Simulation summary

compound & space group & case & theory & remark & formation energy with the Fermi level at midgap [eV] & favored charge state for the Fermi level at the gap center [e] \\
\hline
rhombohedral dibismuth triselenide & - & Cr_Bi defect, Δμi = 0 for all elements, relative to the elemental phases & r²SCAN+rVV10 with HSE06 band edges & not checked against measurements & -0.44 & 0.00 \\
In3AlAs4 & P-43m & Gd on Al's site, an ordered alloy, with the pure elements as reservoirs & rev-vdW-DF2 with HSE06 band edges & the guest's 4f shell is frozen; not checked against measurements & -0.18 & 0.00 \\
ordered Mg0.25Zn0.75Se & P-43m, #215 & Fe_Mg defect, chemically ordered alloy, elemental reservoirs (Δμi = 0 for all species) & r²SCAN with HSE06 band edges & not checked against measurements & 2.36 & 0.00 \\
ordered ZnSe0.25S0.75 & P-43m, #215 & Ga_Zn defect, chemically ordered alloy, elemental reservoirs (Δμi = 0 for all species) & r²SCAN with HSE06 band edges & not checked against measurements & 0.43 & 1 \\